| Compound | Space group | System | Method | Remark | Result |
|---|---|---|---|---|---|
| PrCuSb2 | P4/nmm | - | PBEsol+SOC | - | density of electronic states g(E) within roughly 0.2 eV on either side of the Fermi level 2.130 states/eV per atom; maximum spin magnetic moment on a single atom 1.860 μ_B; magnitude of the largest atomic orbital magnetic moment 2.008 μ_B |
| MgIn8 | I4/mmm | (001) surface, 4.9 Å film | HSE06 | - | density of electronic states g(E) within roughly 0.2 eV on either side of the Fermi level 0.599 states/eV per atom |
| Sc4InAl | - | (11-20) film, about 7 Å thick, with Cd for the outermost Al | LDA | - | density of electronic states g(E) within roughly 0.2 eV on either side of the Fermi level 1.598 states/eV per atom |
| LaY4Se5 | R-3m, no. 166 | (11-20) facet, thickness t = 6.1 Å | HSEsol | - | density of electronic states g(E) within roughly 0.2 eV on either side of the Fermi level 0.493 states/eV per atom |
| Sc4TiO4Se4 | C2/m | (001) surface, 16.2 Å film | r2SCAN | - | density of electronic states g(E) within roughly 0.2 eV on either side of the Fermi level 0.089 states/eV per atom |
| YHfPt4Ga2 | P-6m2, no. 187 | (11-20) facet, thickness t = 4.3 Å | HSE06 | doubtful | density of electronic states g(E) within roughly 0.2 eV on either side of the Fermi level 0.396 states/eV per atom |
| Ni3Fe | P4/nmm, no. 129 | (100) facet, thickness t = 6.1 Å | BLYP | - | density of electronic states g(E) within roughly 0.2 eV on either side of the Fermi level 1.402 states/eV per atom; spin polarization near the Fermi level -76.27 %; maximum spin magnetic moment on a single atom 2.932 μ_B |
| SrLaSi4 | I-4m2, no. 119 | (100) facet, thickness t = 4.4 Å | r2SCAN | - | density of electronic states g(E) within roughly 0.2 eV on either side of the Fermi level 0.604 states/eV per atom |
| Zr2TiCu | P4/mmm, no. 123 | - | MS-PBEl | - | density of electronic states g(E) within roughly 0.2 eV on either side of the Fermi level 0.760 states/eV per atom; mean Fermi speed 2.851 10⁵ m/s |
| NbRuP | Pnma | (001) surface, 10.7 Å film | HSEsol | - | density of electronic states g(E) within roughly 0.2 eV on either side of the Fermi level 0.356 states/eV per atom |
| Au6Ag5Sn | C2/m, no. 12 | (010) facet, thickness t = 8.7 Å | EV93 | - | density of electronic states g(E) within roughly 0.2 eV on either side of the Fermi level 0.317 states/eV per atom |
| Ag2In | Pnma, no. 62 | (010) facet, thickness t = 4.2 Å | HISS | doubtful | density of electronic states g(E) within roughly 0.2 eV on either side of the Fermi level 0.249 states/eV per atom |
| CaFe2Si2 | I4/mmm, no. 139 | (101) facet, thickness t = 7.2 Å | LDA | - | density of electronic states g(E) within roughly 0.2 eV on either side of the Fermi level 0.860 states/eV per atom; spin polarization near the Fermi level -20.19 %; maximum spin magnetic moment on a single atom 1.745 μ_B |
| AuGeP2 | I-42d, no. 122 | (110) facet, thickness t = 9.8 Å | r²SCAN+SOC | - | density of electronic states g(E) within roughly 0.2 eV on either side of the Fermi level 0.274 states/eV per atom |
| Fe4GaAl5 | P4/mmm, no. 123 | (110) facet, thickness t = 4.1 Å | HSE06 | - | density of electronic states g(E) within roughly 0.2 eV on either side of the Fermi level 0.286 states/eV per atom; spin polarization near the Fermi level 4.83 %; maximum spin magnetic moment on a single atom 2.959 μ_B |
| BaAu3Ge | - | thin (100)-oriented layer, thickness t ≈ 12 Å (ordered-cell indices), Ag substitution at the outermost Au sites | vdW-DF2 | - | density of electronic states g(E) within roughly 0.2 eV on either side of the Fermi level 0.512 states/eV per atom |
| Ti3Nb | Amm2 | (010) surface, 7.9 Å film | PBEsol | - | density of electronic states g(E) within roughly 0.2 eV on either side of the Fermi level 1.420 states/eV per atom |
| Au4Ag3Sn2 | C2/m, no. 12 | (100) facet, thickness t = 13.1 Å | r2SCAN | - | density of electronic states g(E) within roughly 0.2 eV on either side of the Fermi level 0.269 states/eV per atom |
| V7Ru | I4/mmm, no. 139 | - | vdW-DF2 | - | density of electronic states g(E) within roughly 0.2 eV on either side of the Fermi level 1.123 states/eV per atom |
| PtPdIn | C2/m, no. 12 | - | MS0 | - | density of electronic states g(E) within roughly 0.2 eV on either side of the Fermi level 0.339 states/eV per atom |
| MgZr2Ti | P4/mmm, no. 123 | (110) facet, thickness t = 4.3 Å | HISS | doubtful | density of electronic states g(E) within roughly 0.2 eV on either side of the Fermi level 0.811 states/eV per atom |
| Ti2Ta2Zn | Fmmm, no. 69 | - | SCAN+rVV10 | - | density of electronic states g(E) within roughly 0.2 eV on either side of the Fermi level 1.200 states/eV per atom |
| LaIrPtSi2 | P4/nmm | (100) surface, 8.4 Å film | N12-SX | - | density of electronic states g(E) within roughly 0.2 eV on either side of the Fermi level 0.390 states/eV per atom |
| HfTa2MoC4 | C2/m, no. 12 | (010) facet, thickness t = 6.3 Å | PBEsol | - | density of electronic states g(E) within roughly 0.2 eV on either side of the Fermi level 0.382 states/eV per atom |